| formula | symmetry | case | functional | remark | result |
|---|---|---|---|---|---|
| BaSbO3 | No. 12 | - | GGA-PBEsol | - | formation energy -2.16 eV/atom |
| CsRbAgAs | P21/m | - | TASK | doubtful | electron effective mass 0.51 m_e |
| cadmium oxide (CdO) | No. 225 | biaxially strained by +1.6% in the (001) plane, cell otherwise fixed | GGA-PBEsol | - | density of states within about 0.2 eV of the Fermi level 0.228 states/eV per atom; mean Fermi velocity 2.275 10⁵ m/s; energy relative to the unstrained cell 6.011 meV/atom; mean in-plane stress, positive in tension 4.672 GPa |
| ruthenium iridium cobalt silicide (Ru4IrCoSi2) | No. 115 | fixed Fe4IrCoSi2 cell | HSE | - | computed band gap 0.00 eV |
| Co3AgRu3 intermetallic | No. 107 | - | PET-OMat-S (machine-learned potential) | - | shear modulus (Hill average) 85.98 GPa; Young's modulus (Hill average) 222.8 GPa; elastic constant C11 326.3 GPa; elastic constant C12 80.56 GPa; elastic constant C13 149.1 GPa; elastic constant C33 229.4 GPa |
| CuIn3As2S2 | No. 115 | - | r²SCAN | - | formation energy -0.49 eV/atom |
| Fe2Pt4SeS3 | No. 8 | - | GGA-PBEsol | - | formation energy -0.24 eV/atom |
| tin lead sulfide (SnPb2S3) | No. 164 | - | r²SCAN | - | density 6.707 g/cm³; mean distance to the nearest neighbour 2.950 Å; lattice constant a 4.188 Å; lattice constant c 10.26 Å; mean distance from the S site to its 6 nearest neighbours 2.962 Å |
| Pt4CuAl3 intermetallic | No. 47 | under 1.5 GPa pressure | GGA-PBEsol | - | volume 13.8 Å³/atom |
| strontium zinc fluoride (SrZnF4) | No. 63 | - | PET-MAD-S 1.6 (machine-learned potential) | - | lowest optical phonon at the zone centre (negative if imaginary) -125.7 cm⁻¹ |
| Sn2As2Se5 | P3m1 | - | r²SCAN+rVV10 | - | energy relative to the P-3m1 order with 29% unlike pairs -4.688 meV/atom |
| Nb7C2N5 | Immm | Immm order with 48% unlike pairs | MACE-MPA-0 (machine-learned potential) | - | lowest optical phonon at the zone centre (negative if imaginary) -47.51 cm⁻¹ |
| GaBiSe2Te | No. 156 | biaxially strained by +1.6% in the (0001) plane, cell otherwise fixed | HSE06+D3(BJ) | doubtful | computed band gap 0.21 eV |
| Hg2GaBi5 intermetallic | No. 8 | - | r²SCAN | doubtful: it relaxed to a cell whose proportions differ from the given one's by over 8% | density of states within about 0.2 eV of the Fermi level 0.405 states/eV per atom |
| NiCo2Ge2 | P4/mbm | at 5 GPa | PET-OMat-S (machine-learned potential) | - | volume 12.0 Å³/atom |
| gold copper iron oxide (AuCuFe2O4) | No. 187 | under biaxial strain of -1.2% in the (0001) plane | LAK | doubtful: so small a gap may close between the k-points | computed band gap 0.09 eV |